Simulation summary

[PBEsol ΔSCF on r2SCAN+rVV10 geometries] amorphous InGaZnO4 with a surface OH density of 6.9 nm⁻², C atom (in C4H13N2OZr; bonded to 3 H and N; one of 4 alike) of the adsorbed product of the step O-Zr(NMe2)3* + H2O → O-Zr(NMe2)2(OH)* + HNMe2 (earlier: Zr(NMe2)4 binds at O-H and loses NMe2 as HNMe2), at a coverage of 0.86/nm² (remark: its lab check passed, but had no case like this; one small patch, and a learned potential made the glass; the surface is metastable, as it has a lower form; the product may have lower forms): C 1s core ionization energy (relative to the vacuum level of the surface with no adsorbate, calibrated using one experimental peak) = 290.51 eV
[ωB97M-V with measured sublimation enthalpies and rev-vdW-DF2's formation energy of the solid] reaction NiCp(NO)(g) + 1/2 Si2H6(g) → NiSi(s) + 4/5 CpH(g) + CO(g) + 1/10 H2(g) + NH3(g) (remark: this method missed its lab check): ΔH_rxn(298 K) = -4.73 eV
[DFT (r2SCAN)] non-crystalline In–Ga–Zn oxide with [In]:[Ga]:[Zn] = 4:1:1, O atom (bonded to 3 In and 1 Ga; 2.69 Å from the defect) at an O vacancy holding two H (charge 0; as two H on metals; the missing O was bonded to 3 In; nearest metals In at 2.1 Å, In at 2.2 Å, In at 2.2 Å, In at 3.0 Å and In at 3.4 Å) (remark: not checked against measurements; a learned potential made the glass; with the core hole its sign may differ): O 1s binding energy shift in the initial-state approximation, relative to the O mean in the pristine film = 0.39 eV, initial-state contribution to the O 1s binding energy shift, referenced to the same atom with no defect present = -0.12 eV
[binary-encounter-Bethe (BEB) theory on G0W0 levels//ωB97X-D3(BJ)] gaseous Mo(CO)(NO), name: carbonyl(nitrosyl)molybdenum (remark: not checked against measurements; a ground state's spin is unsure): ⟨σ_ion v⟩ for Maxwellian electrons at kT_e = 2 eV = 1.3e-15 m³/s, ⟨σ_ion v⟩ for Maxwellian electrons at kT_e = 3 eV = 6.5e-15 m³/s, ⟨σ_ion v⟩ for Maxwellian electrons at kT_e = 5 eV = 2.9e-14 m³/s, ⟨σ_ion v⟩ for Maxwellian electrons at kT_e = 10 eV = 1.1e-13 m³/s